intermediate of the gas-phase oxidative addition MoCp(CO)(NO) + CH4 → MoH(CH3)Cp(CO)(NO), 2S+1 = 1, both reactant-side and product-side bonds present
functional: ωB97X-D3(BJ)
C-H distance (bond that the reaction breaks): 1.13 Å
C-H Mayer bond order (bond that the reaction breaks): 0.84
Mo-C distance (bond that the reaction forms): 2.64 Å
Mo-C Mayer bond order (bond that the reaction forms): 0.24
Mo-H distance (bond that the reaction forms): 2.00 Å
Mo-H Mayer bond order (bond that the reaction forms): 0.16

gas-phase reaction Al(CH3CH(CH3)O)(CH3)2 + Si(O)(OSiH3)3 → Al(CH3C(CH3)O)(CH3)2 + Si(OH)(OSiH3)3, second reactant: a molecular model of a non-bridging oxygen, which is an Si-O radical; surface modeled: silica
functional: ωB97X-D3(BJ)
C-H distance (reacting bond in the first reactant): 1.11 Å
C-H Mayer bond order (reacting bond in the first reactant): 0.92
Hirshfeld charge on the Al in the first reactant: 0.61 e
Hirshfeld charge on the C at the reaction site in the first reactant: 0.03 e

gas-phase abstraction Ti(N(CH3)2)4 + OH → Ti(CH3NCH2)(N(CH3)2)3 + H2O
functional: ωB97X-D3(BJ)
C-H distance (reacting bond in the first reactant): 1.11 Å
C-H Mayer bond order (reacting bond in the first reactant): 0.94
Hirshfeld charge on the Ti in the first reactant: 0.51 e
Hirshfeld charge on the C at the reaction site in the first reactant: -0.06 e

gas-phase abstraction Ru(C6H6)(chd) + OH → Ru(cyclo[CH2CHCHCHCHCH])(C6H6) + H2O, chd: 1,3-cyclohexadiene
functional: ωB97X-D3(BJ)
C-H distance (reacting bond in the first reactant): 1.10 Å
C-H Mayer bond order (reacting bond in the first reactant): 0.94
Hirshfeld charge on the Ru in the first reactant: 0.32 e
Hirshfeld charge on the C at the reaction site in the first reactant: -0.08 e

gaseous CH2F⁺, singlet, cation of: fluoromethyl radical
functional: ωB97X-D3(BJ)
C-H distance (center to ligand): 1.097 Å
C-F distance: 1.231 Å
F-C-H angle: 117 degrees
H-C-H angle: 126 degrees

gas-phase abstraction Ir(acac)(cod) + OH → Ir(cyclo[CH2CH2CHCHCH2CHCHCH])(acac) + H2O, acac: acetylacetonate, cod: 1,5-cyclooctadiene
functional: ωB97X-D3(BJ)
C-H distance (reacting bond in the first reactant): 1.10 Å
C-H Mayer bond order (reacting bond in the first reactant): 0.94
Hirshfeld charge on the Ir in the first reactant: 0.20 e
Hirshfeld charge on the C at the reaction site in the first reactant: -0.07 e

the reactant complex of the gas-phase abstraction Mo(PhEt)2 + H → Mo(cyclo[C(CHCH3)CHCHCHCHCH])(PhEt) + H2, doublet; PhEt: ethylbenzene
functional: ωB97X-D3(BJ)
C-H distance (bond that the reaction breaks): 1.10 Å
C-H Mayer bond order (bond that the reaction breaks): 0.94
H-H distance (bond that the reaction forms): 4.92 Å
H-H Mayer bond order (bond that the reaction forms): 0.00

gaseous CH3C(CH3)NH
functional: PBE0-D3(BJ)
C-H distance: 1.09 Å
C-C distance: 1.50 Å
C-N distance: 1.27 Å
N-H distance: 1.02 Å

gas-phase abstraction Ni(tmeda)Cl2 + CH3 → Ni(CH3N(CH2)CH2CH2N(CH3)CH3)Cl2 + CH4, tmeda: tetramethylethylenediamine
functional: ωB97X-D3(BJ)
C-H distance (reacting bond in the first reactant): 1.10 Å
C-H Mayer bond order (reacting bond in the first reactant): 0.94
Hirshfeld charge on the Ni in the first reactant: 0.28 e
Hirshfeld charge on the C at the reaction site in the first reactant: -0.06 e

gaseous CHBrI2, name: bromodiiodomethane
functional: ωB97X-D3(BJ)
C-H distance: 1.082 Å
C-Br distance: 1.915 Å
C-I distance (center to ligand): 2.110 Å
Br-C-H angle: 107 degrees
Br-C-I angle: 112 degrees
H-C-I angle: 107 degrees

the gas-phase abstraction Al(CH3CH(CH3)O)(CH3)2 + CH3 → Al(CH3CH(CH3)O)(CH2)(CH3) + CH4
functional: ωB97X-D3(BJ)
C-H distance (reacting bond in the first reactant): 1.10 Å
C-H Mayer bond order (reacting bond in the first reactant): 0.93
Hirshfeld charge on the Al in the first reactant: 0.61 e
Hirshfeld charge on the C at the reaction site in the first reactant: -0.31 e

transition state of the gas-phase abstraction Ru(EtCp)(dmpd) + OH → Ru(CH3C(CH2)CHC(CH2)CH2)(EtCp) + H2O, doublet path; dmpd: 2,4-dimethylpentadienyl
functional: ωB97X-D3(BJ)
C-H distance (breaking bond): 1.38 Å
C-H Mayer bond order (breaking bond): 0.52
O-H distance (forming bond): 1.24 Å
O-H Mayer bond order (forming bond): 0.42